According to PBE, orthorhombic ordered Si₀.₅Ge₀.₂₅Sn₀.₂₅ (No. 42) (-0.5% uniaxial strain along [010]) has a V/N of 26 Å^3/atom.

At the PET-OMat-S (machine-learned potential) level, trigonal NiCuAl intermetallic (No. 156) shows a Hill shear modulus of 52.02 GPa, a polycrystalline Young's modulus (Hill) of 138.1 GPa, a second-order elastic constant C11 of 199.9 GPa, a second-order elastic constant C12 of 98.11 GPa, a second-order elastic constant C13 of 84.05 GPa and a second-order elastic constant C33 of 279.2 GPa.

At the LDA level, trigonal Ba₂SrHg₃ intermetallic (No. 164) shows a formation energy per atom of -0.6 eV per atom.

At the WC level, tetragonal strontium zinc nitride (Sr₂ZnN₂) (No. 139) (at 20 GPa) shows a calculated E_gap of 0.3 eV.

According to r²SCAN+D3(BJ), Al3SbAs2 (I-4m2) has an orientationally averaged effective hole mass (harmonic average) of 0.243 m_e.

According to PET-OMat-S (machine-learned potential), InAl2N3 (I-4m2) (-3% biaxial strain in the (001) plane) has a direction-averaged lattice contribution to the thermal conductivity at room temperature of 94.82 W/m-K, a lattice thermal conductivity κ_⊥ (normal to c) at room temperature of 117.4 W/m-K and an average lattice thermal conductivity of the isotopically pure crystal at room temperature of 95.42 W/m-K.

According to r²SCAN0, trigonal AlB₂N₂P (No. 156) has a calculated E_gap of 1.7 eV.

At the LDA level, Ca2N (R-3m) (at 1 GPa) shows a D(E) averaged from about 0.2 eV below to about 0.2 eV above E_F of 0.304 states/eV per atom and a Fermi velocity averaged over the Fermi surface of 4.467 10⁵ m/s.